[HSE06] Rb2Cu2ThS4 (C2/m): calculated E_g (direct) = 1.98 eV
[HSE06] cesium hexafluorostannate(IV) (P-3m1): calculated E_g (direct) = 8.05 eV, calculated band gap including spin-orbit coupling = 8.00 eV
[HSE06] Ag2CdGeS4 (Pmn21): calculated E_g (direct) = 1.75 eV, calculated band gap including spin-orbit coupling = 1.75 eV [experimental value: Ag2CdGeS4 (orthorhombic, Pna2_1, Pna21): band gap 2.32 eV]
[HSE06] La11YIn20O48 (F222): calculated E_g (direct) = 3.67 eV, calculated band gap including spin-orbit coupling = 3.67 eV, calculated density = 6.58 g/cm³, signed distance to the hull of all other phases (positive above) = 35 meV/atom
[HSE06] Sr6Y2Al4O15 (C2): calculated E_g (direct) = 5.80 eV
[HSE06] Li2Cu4S3 (C2/m): calculated E_g (direct) = 0.95 eV
[r2SCAN] Ca4Co3O10 (P21/c): calculated E_g (direct) = 0.25 eV
[r2SCAN] Ba3Bi2O8 (R-3m): calculated E_g (direct) = 1.90 eV
[HSE06] Mg4Al6O12Se (I-43m): calculated E_g (direct) = 5.05 eV
[r2SCAN+U] BaNi2F6 (P-31m): calculated E_g (direct) = 5.10 eV
[r2SCAN+rVV10] Cs4Sm4Si4OS15 (P1), no spin (remark: 4f levels left out): calculated E_g (direct) = 3.05 eV
[HSE06] GeAs4S8 (F-43m): calculated E_g (direct) = 2.07 eV, calculated band gap including spin-orbit coupling = 1.45 eV
[HSE06] CsTl2Bi2Br9 (P-3m1): calculated E_g (direct) = 3.06 eV
[HSE06] pyrochlore yttrium hafnate: calculated E_g (direct) = 4.80 eV, calculated density = 7.53 g/cm³, signed distance to the hull of all other phases (positive above) = 38 meV/atom
[HSE06] PmTiSbO6 (P312) (remark: 4f levels left out): calculated E_g (direct) = 4.88 eV
[HSEsol] CdAsP (Pna21): calculated E_g (direct) = 1.93 eV, calculated density = 4.92 g/cm³, signed distance to the hull of all other phases (positive above) = 26 meV/atom
[HSE06] ordered SnTe0.25Se0.75 (Pmn21): calculated E_g (direct) = 0.50 eV, calculated band gap including spin-orbit coupling = 0.35 eV
[HSE06] Cd2OSe (I-42d): calculated E_g (direct) = 0.84 eV, calculated band gap including spin-orbit coupling = 0.81 eV
[HSE06+D3] AgCd2InS4 (Pmn21): calculated E_g (direct) = 1.96 eV, calculated band gap including spin-orbit coupling = 1.95 eV, calculated density = 4.95 g/cm³, signed distance to the hull of all other phases (positive above) = 1 meV/atom
[HSE06] magnetoplumbite-type calcium hexaluminate: calculated E_g (direct) = 6.39 eV
[HSE06] CdAlAsSe (R3m): calculated E_g (direct) = 2.02 eV
[HSE06] magnesium chromate(VI) (C2/m): calculated E_g (direct) = 3.77 eV
[HSE06] dirubidium rhodizonate (C2/m): calculated E_g (direct) = 1.55 eV, calculated band gap including spin-orbit coupling = 1.55 eV
[HSE06] AgMg2InTe4 (I-42m): calculated E_g (direct) = 2.05 eV